[HSE06-D3(BJ)//r²SCAN+rVV10] α-cristobalite SiO2(101) with a single-silanol density of 4.9 nm⁻², reaction O-Mg(C5H5)* + N2H4 → O-Mg(NHNH2)* + CpH (co-reactant's ligand exchange; following O-H* + MgCp2 → O-Mg(C5H5)* + CpH; the grafted Mg is bonded to one O and one OH of the surface), calculated in a cell of 1.63 square nanometers (remark: r2SCAN+rVV10 missed its lab check on barriers; a lower path may exist; other bonds change too): reverse barrier (from the adsorbed products) = 0.57 eV, overall barrier (largest rise from any state to a later one, desorption included) = 1.33 eV
[HSE06-D3(BJ)//r²SCAN+rVV10] dimer-reconstructed Si(100)-(2×1) surface with each dimer atom capped by one Cl, etch step (*Si)2(*SiCl)SiCl + Cl(g) → (*Si)2SiCl2 + *SiCl• (Cl• breaking the Si-Si dimer bond; biaxially strained by -2%), simulation cell with a 1.14 nm² cross-section parallel to the surface (remark: this method missed its lab check on barriers; a barrierless path may exist; semilocal DFT tends to lower or remove radicals' barriers; the saddle may be that of another motion): reverse barrier = 1.23 eV